Computed values

- tetragonal AgInSn (P4_2/mmc): r2SCAN heat of formation 0.02 eV per atom